First-principles data

rhombohedral BiKSTe (R3m, #160) by r²SCAN => K$_0$ 34 GPa